DFT results

According to PBEsol, In3GaSb4 in C2 has a density of states within about 0.4 eV of the Fermi level of 0.425 states/eV per atom.
According to PBEsol, VIn3Ga in R-3m has a density of states within about 0.4 eV of the Fermi level of 0.786 states/eV per atom, a spin polarisation near the Fermi level of -22.63 %, a largest spin moment on one atom of 0.658 μB and an energy of mixing from VGa4 and VIn4 in the Im-3m structure of 10.49 meV/atom.
At the r2SCAN level, a substitutional Ge impurity at the In site (Ge_In) (site 2 of 2) in Pd12AuIn3 in P4/mmm (1 in 6) shows a density of states within about 0.4 eV of the Fermi level of 0.739 states/eV per atom.
At the HISS level, a substitutional As impurity at the Si site (As_Si) in τ4-FeAl3Si2 in Pbcn (1 in 8) shows a density of states within about 0.4 eV of the Fermi level of 0.161 states/eV per atom.
According to PBEsol+SOC, delafossite CuFeO2 in R-3m has a density of states within about 0.4 eV of the Fermi level of 0.819 states/eV per atom, a largest spin moment on one atom of 3.653 μB and a largest orbital moment on one atom, in size of 0.036 μB. In the lab, it shows an ordered moment of 4.4 μB (delafosite, for Fe).
According to r2SCAN+D3(BJ)-ATM+SOC, Pt substituting for Ag in La2AgCu in Pmn21 (1 in 8) has a density of states within about 0.4 eV of the Fermi level of 0.847 states/eV per atom.
At the HISS level, a substitutional Br impurity at the S site (Br_S) (site 1 of 4) in TiMo3S4Se4 in P3m1 (1 in 16) shows a density of states within about 0.4 eV of the Fermi level of 0.141 states/eV per atom.
At the r2SCAN level, a neutral La antisite on the Ir site (La_Ir) in La8Ir3Te4Se in R-3m (32-atom cell) shows a density of states within about 0.4 eV of the Fermi level of 0.713 states/eV per atom.
According to LDA, a substitutional Pd impurity at the Sn site (Pd_Sn) in NiAs-type SnCu in P63/mmc (1 in 16) has a density of states within about 0.4 eV of the Fermi level of 0.355 states/eV per atom.
At the LDA level, Au3Ag2In3 in P63/mcm shows a density of states within about 0.4 eV of the Fermi level of 0.285 states/eV per atom.
According to HSE06, Ta3Nb4C7 in R-3m has a density of states within about 0.4 eV of the Fermi level of 0.287 states/eV per atom.
According to PBEsol, a substitutional Zr impurity at the Sn site (Zr_Sn) in zeta′-Au5Sn (1 in 4) has a density of states within about 0.4 eV of the Fermi level of 0.329 states/eV per atom.
At the LDA level, BaMg6Ag2 in P4/mmm shows a density of states within about 0.4 eV of the Fermi level of 0.498 states/eV per atom.
According to AM05, a substitutional Te impurity at the B site (Te_B) in hexagonal niobium diboride (1 in 16) has a density of states within about 0.4 eV of the Fermi level of 0.405 states/eV per atom.
At the HSE06 level, a neutral Te antisite on the Pd site (Te_Pd) (site 3 of 5) in CrPd14Te in P4/mmm (32-atom cell) shows a density of states within about 0.4 eV of the Fermi level of 0.648 states/eV per atom, a spin polarisation near the Fermi level of 3.55 % and a largest spin moment on one atom of 3.666 μB.
At the vdW-DF3-opt1 level, Pt3Si in C2/m shows a density of states within about 0.4 eV of the Fermi level of 0.327 states/eV per atom.
According to AM05, a substitutional Ge impurity at the Si site (Ge_Si) in V5RuSi2 in P-4m2 (1 in 8) has a density of states within about 0.4 eV of the Fermi level of 0.609 states/eV per atom.
According to PBEsol, a neutral vacant Si site (Va_Si) in Hf2AlSi2 in Immm (30-atom cell) has a density of states within about 0.4 eV of the Fermi level of 0.362 states/eV per atom.
At the rMS-RPBEl level, a neutral S antisite on the Nb site (S_Nb) in Nb2Pt3S8Se2 in P-3m1 (45-atom cell) (remark: doubtful: the cells may differ in a second way, such as a distortion that only some of them made, so their differences needn't come from the stated change) shows a density of states within about 0.4 eV of the Fermi level of 0.245 states/eV per atom.
At the r2SCAN+rVV10 level, Hf5Ga2N3 in R-3m shows a density of states within about 0.4 eV of the Fermi level of 0.310 states/eV per atom.
At the PBEsol level, Mg2NiSi in P63/mmc shows a density of states within about 0.4 eV of the Fermi level of 0.299 states/eV per atom, a shear modulus (Hill average) of 59.62 GPa, a Young's modulus (Hill average) of 145.1 GPa, an elastic constant C11 of 208.2 GPa, an elastic constant C12 of 76.25 GPa and an elastic constant C13 of 37.57 GPa.
At the vdW-DF2 level, Ti3Ga2O in P4132 shows a density of states within about 0.4 eV of the Fermi level of 0.486 states/eV per atom.
At the HSE12s level, Ta5W4Ru in P4/mmm shows a density of states within about 0.4 eV of the Fermi level of 0.480 states/eV per atom.
According to rev-vdW-DF2, a neutral Ag-on-Cu antisite in Pd3AgCu2 in P4/mmm (24-atom cell) has a density of states within about 0.4 eV of the Fermi level of 1.031 states/eV per atom.